| Formula | Space group | System | Theory | Remark | Si-29 contact hyperfine constant [MHz] | ²⁹Si anisotropic HFCC A_aniso (A∥ = A_iso + 2A_aniso) [MHz] |
|---|---|---|---|---|---|---|
| diamond cubic Si | Fd-3m | F–Zn complex (F_i–Zn_Si), charge +1, spin 1, about Cs symmetry, nucleus: Si with 3 Si at 2.32 to 2.34 Å and 1 Zn at 2.42 Å, 4.2 Å from the atom with the most spin, mean of 2 alike | hybrid DFT (HSE06) | the ground state is unsure; not fully relaxed; sensitive to the k-mesh; the isotropic part lacks core polarization | -21.5 | -16.3 |
| α-quartz SiO2 | P3_221 | H–N complex (H_i–N_O), charge -1, spin 1/2, about C1 symmetry, nucleus: Si with 4 O at 1.59 to 1.62 Å, 3.85 Å from the atom with the most spin | r2SCAN on HSE06 geometries | this charge is never the stable one; the isotropic part lacks core polarization | -56.1 | -2.12 |
| β-Si3N4 | P63/m | C on N's site next to C on Si's site, charge +2, spin 1/2, on the N site with 3 Si at a mean 1.73 Å, about Cs symmetry, nucleus: Si with 4 N at 1.71 to 1.74 Å, 2.78 Å from the atom with the most spin, mean of 2 alike | DD-PBE0 on HSE06 geometries | the isotropic part lacks core polarization | -69.4 | -5.02 |
| 4H-SiC | - | vacancy–As complex (V_Si–As_Si), 4H polytype, charge -2, spin 1/2, on the quasi-cubic site of Si and the quasi-cubic site of Si, about C1 symmetry, nucleus: Si with 4 C at 1.83 to 1.91 Å, 1.83 Å from the atom with the most spin | DD-PBE0 on HSE06 geometries | the isotropic part lacks core polarization | 27.9 | 0.55 |